Simulation summary

We ran B1WC on BaMgAg₂As₂O₈ (space group No. 147) and found that its theoretical E_g^dir is 3.739 eV. We ran WC on Zn₃S₂Se (space group No. 186) (under an applied pressure of 8 GPa) and found that its theoretical E_g^dir is 1.866 eV. We ran HSE06 on kesterite Cu₂HgSnSe₄ and found that its theoretical E_g^dir is 0.246 eV. Experiment gives Cu2HgSnSe4 (stannite, I-42m) a band gap of 0.17 eV (300 K, direct). When Cs₂Ca₂PAs (space group No. 99) is calculated with HSE06, the theoretical E_g^dir is 2.582 eV and the median ħω of optical transitions is 4.647 eV. We ran HSE06 on CaPO₃ (space group No. 148) and found that its theoretical E_g^dir is 3.687 eV, its directionally averaged hole effective mass (harmonic mean) is 0.890 m_0 and its median ħω of optical transitions is 8.892 eV. We ran HSE06 on Hf3Si2GeN8 (space group Cm) (at 10 GPa) and found that its theoretical E_g^dir is 1.852 eV. We ran DD-r²SCANH on Ge2H6O2S (space group Cmcm) (-2.25% uniaxial strain along [010]) and found that its theoretical E_g^dir is 5.953 eV. We ran LDA on ilmenite cadmium metastannate and found that its theoretical E_g^dir is 1.286 eV. In the lab, it shows a band gap of 3.07 eV (ilmenite). We ran evGW0@r²SCAN on Rb2CaSe2O8 (space group R-3m) and found that its theoretical E_g^dir is 7.755 eV. We ran HSE06 on Cd₂Zn₆S₅Te₃ (space group No. 156) and found that its theoretical E_g^dir is 0.632 eV. We ran vdW-DF-cx on LiNbO3-type zinc metatitanate (space group No. 161) (uniaxial strain ∥ [0001]: +2.4%) and found that its theoretical E_g^dir is 3.066 eV. When unstrained ZnTiO3 (R-3) is measured, the band gap is 3.1 eV. When MgHg₃S₄ (space group No. 12) (in the unit cell of MgHg₃Se₄) is calculated with PBEsol, the theoretical E_g^dir is 0.920 eV.